1. pristine Ru(0001), S atom (in CH3S; bonded to C, and to 3 Ru of the surface) of reacted MeSH (split into CH3S (on Ru) and H (on Ru)), coverage 0.99 per nm²: PBEsol ΔSCF on r2SCAN+rVV10 geometries (remark: not checked against measurements; other products may be lower) core-level S 2p3/2 binding-energy shift (relative to S bonded to H and C in gaseous MeSH, after adding the adsorbate-free surface's work function) -1.33 eV
2. hydroxylated monoclinic HfO2(-111), with 2.3 terminal OH and 2.3 bridging OH per nm², S atom (bonded to 2 C, and to Hf of the surface) of intact adsorbed thiophene, coverage 0.76 per nm²: r2SCAN ΔSCF on r2SCAN+rVV10 geometries (remark: not checked against measurements) core-level S 2p3/2 binding-energy shift (relative to S bonded to 2 C in gaseous thiophene) -0.44 eV, initial-state part of the S 2p3/2 shift (relative to S bonded to 2 C in gaseous thiophene) 0.83 eV, final-state (screening) part of the S 2p3/2 shift (relative to S bonded to 2 C in gaseous thiophene) -1.27 eV
3. pristine p(2×2)-reconstructed Si(100) with buckled dimers, S atom (bonded to O and 2 Cl) of intact adsorbed SOCl2, coverage 0.85 per nm²: r2SCAN ΔSCF on r2SCAN+rVV10 geometries (remark: not checked against measurements; at best metastable, as a reacted form is lower; a bond of the surface opens; less sure, as electrons probably drifted into a level that the hole pulls down) S 2p3/2 binding energy shift vs. gaseous SOCl₂ (reference S bonded to O and 2 Cl) -6.10 eV, final-state (screening) part of the S 2p3/2 shift (relative to S bonded to O and 2 Cl in gaseous SOCl2) -3.92 eV
4. low-cristobalite SiO₂ (101) facet terminated by single silanols at 4.9/nm², S atom (in C2H7HfO2S; bonded to H and Hf; accepting an H bond from O) of the adsorbed product of the step O-Hf(OMe)3* + H2S → O-Hf(OMe)2(SH)* + MeOH (earlier: Hf(OMe)4 monomer binds at O-H and loses OMe as MeOH), coverage 0.61 per nm²: PBEsol ΔSCF on r2SCAN+rVV10 geometries (remark: not checked against measurements; the product may have lower forms) S 2p3/2 binding energy shift relative to S bonded to 2 H in gas-phase H₂S -2.15 eV
5. clean (110) surface of RuAl, S atom (in F3S; bonded to 3 F, and to Ru of the surface) of reacted SF6 (split into F3S (on Ru), 2 × F (on Al and Ru) and F (on Al)), coverage 1.00 per nm²: PBEsol ΔSCF on r2SCAN+rVV10 geometries (remark: not checked against measurements; other products may be lower) S 2p3/2 chemical shift from sulfur bonded to 6 F in the free SF₆ molecule, vacuum-referenced by adding the adsorbate-free surface's work function -7.88 eV